Calculated properties

## Ta₃V₂S₈ in C2/m
r2SCAN results
remark: doubtful: the cell and its end members may not have kept one structure
V₅S₈–Ta₅S₈ mixing energy (C2/m endmembers as reference): -14.35 meV/atom